Simulation summary

Crystal	Symmetry	Case	lab value	Method	Result
LiMoAlSi	I4̄m2	-	-	r²SCAN	crystal density 4.88 g/cc; crystal binding energy relative to isolated atoms 4.12 eV atom⁻¹; electronic density of states at the Fermi level N(E_F) 0.113 per eV per atom
lithium bisulfide	Ama2	-	LiHS (P42/mmc): density 1.38 g/cm³	vdW-DF3-opt2	crystal density 1.44 g/cc; E_hull (compound itself excluded from the hull) -24 meV per atom
ScAsS	P4/nmm	-	-	r²SCAN	crystal density 4.62 g/cc; E_hull (compound itself excluded from the hull) 59 meV per atom; crystal binding energy relative to isolated atoms 4.80 eV atom⁻¹; electronic density of states at the Fermi level N(E_F) 0.08 per eV per atom
TlAlO2	R-3c	-	-	r²SCAN	crystal density 7.36 g/cc; E_hull (compound itself excluded from the hull) -12 meV per atom; crystal binding energy relative to isolated atoms 5.17 eV atom⁻¹
PdCrO2	R-3m	-	-	r²SCAN	crystal density 7.08 g/cc; E_hull (compound itself excluded from the hull) -23 meV per atom; crystal binding energy relative to isolated atoms 5.01 eV atom⁻¹; electronic density of states at the Fermi level N(E_F) 0.13 per eV per atom
sodium lanthanum oxide	R3̄m	-	-	r²SCAN+rVV10	crystal density 5.08 g/cc; E_hull (compound itself excluded from the hull) 45 meV per atom; crystal binding energy relative to isolated atoms 5.64 eV atom⁻¹
Ta₂WH₂	Imm2	-	-	r²SCAN	crystal density 16.05 g/cc; crystal binding energy relative to isolated atoms 5.81 eV atom⁻¹; electronic density of states at the Fermi level N(E_F) 0.244 per eV per atom
PbPd₄Te₃	Imm2	-	-	r²SCAN	crystal density 9.63 g/cc; E_hull (compound itself excluded from the hull) 34 meV per atom; crystal binding energy relative to isolated atoms 3.63 eV atom⁻¹; electronic density of states at the Fermi level N(E_F) 0.55 per eV per atom
Hf2ZrHgB4	P-6m2	-	-	r²SCAN	crystal density 11.12 g/cc; E_hull (compound itself excluded from the hull) 35 meV per atom; crystal binding energy relative to isolated atoms 6.28 eV atom⁻¹; electronic density of states at the Fermi level N(E_F) 0.18 per eV per atom
Zn₂PI	I4̄2d	-	-	r²SCAN	crystal density 4.66 g/cc; E_hull (compound itself excluded from the hull) -12 meV per atom; crystal binding energy relative to isolated atoms 2.35 eV atom⁻¹
Cs₃AgGe₄	P4̄m2	-	-	r²SCAN	crystal density 4.33 g/cc; E_hull (compound itself excluded from the hull) 56 meV per atom; crystal binding energy relative to isolated atoms 2.77 eV atom⁻¹
Li₂PtGa	P4₂/mmc	no spin	-	r²SCAN	crystal density 8.45 g/cc; crystal binding energy relative to isolated atoms 3.60 eV atom⁻¹; electronic density of states at the Fermi level N(E_F) 0.274 per eV per atom
SrPtN	P4₂/mmc	-	-	r²SCAN	crystal density 8.74 g/cc; E_hull (compound itself excluded from the hull) -24 meV per atom; crystal binding energy relative to isolated atoms 4.91 eV atom⁻¹; electronic density of states at the Fermi level N(E_F) 0.29 per eV per atom
potassium azide	Pa3̄	-	KN3 (I4/mcm): density 2.038 g/cm³	r²SCAN+rVV10	crystal density 1.81 g/cc; crystal binding energy relative to isolated atoms 4.03 eV atom⁻¹
Sr₃Tl₂Br₂	I4/mmm	-	-	r²SCAN+rVV10	crystal density 6.33 g/cc; E_hull (compound itself excluded from the hull) 76 meV per atom; crystal binding energy relative to isolated atoms 3.19 eV atom⁻¹; electronic density of states at the Fermi level N(E_F) 0.33 per eV per atom
sodium metagallate	R3̄m	-	NaGaO2 (β-NaFeO2 type, Pna21): density 3.91 g/cm³	r²SCAN	crystal density 5.08 g/cc; E_hull (compound itself excluded from the hull) 16 meV per atom; crystal binding energy relative to isolated atoms 4.44 eV atom⁻¹
Rb2ZrO3	C2/m	-	-	r²SCAN	crystal density 5.04 g/cc; E_hull (compound itself excluded from the hull) 94 meV per atom; crystal binding energy relative to isolated atoms 5.19 eV atom⁻¹
SbSF	Pnma	-	-	rev-vdW-DF2	crystal density 4.35 g/cc
Li2YS2	P63/mmc	-	-	r²SCAN+rVV10	crystal density 3.15 g/cc; E_hull (compound itself excluded from the hull) 61 meV per atom; crystal binding energy relative to isolated atoms 4.52 eV atom⁻¹; electronic density of states at the Fermi level N(E_F) 0.14 per eV per atom
Cs₂K₄WO₆	P3̄m1	-	-	r²SCAN	crystal density 4.24 g/cc; E_hull (compound itself excluded from the hull) 127 meV per atom; crystal binding energy relative to isolated atoms 4.06 eV atom⁻¹
NaSrBiI₂	P4/nmm	-	-	r²SCAN+rVV10	crystal density 5.51 g/cc; E_hull (compound itself excluded from the hull) 9 meV per atom; crystal binding energy relative to isolated atoms 3.09 eV atom⁻¹; electronic density of states at the Fermi level N(E_F) 0.10 per eV per atom
Y3Al	Pm-3m	-	-	PBEsol	crystal density 4.66 g/cc; electronic density of states at the Fermi level N(E_F) 1.26 per eV per atom
Pt₂CuZn	P4/mmm	-	-	r²SCAN	crystal density 15.60 g/cc; E_hull (compound itself excluded from the hull) 1 meV per atom; crystal binding energy relative to isolated atoms 4.58 eV atom⁻¹; electronic density of states at the Fermi level N(E_F) 0.36 per eV per atom
HgNiF₆	R3̄	-	-	r²SCAN+U	crystal density 6.16 g/cc; E_hull (compound itself excluded from the hull) -43 meV per atom